Calculated properties

* Ti3Pd2Al (Cmmm): DFT-r2SCAN cell volume per atom 15.6 Å³/atom